{"compound": "Sr- and Nb-codoped o-ZrO2 (Pca2₁), Sr at 6.25% and Nb at 12.5% of the cation sublattice", "system": "stress-free, Zr26Nb4Sr2O64 SQS supercell, one configuration", "method": "r2SCAN+rVV10", "Born effective charge Z* of Nb (average) [e]": 6.25, "Born effective charge Z* of Zr (average) [e]": 5.42, "Born effective charge Z* of Sr (average) [e]": 2.65, "Born effective charge Z* of O (average) [e]": -2.68}